DFT results

r2SCAN meta-GGA predicts that Cu on Hf's site in monoclinic HfO2 (P21/c) (net spin 2 μB at charge -1 and 1 μB at charge -2, in a metastable form at charge -2) (remark: the spin is unsure; the host also self-traps holes; such energies were too low in their lab check) has a vertical PL energy, valence band hole captured by the defect at q = -2 of 0.74 eV and an optical ionization energy (vertical) for hole detrapping from charge -1 of 2.40 eV.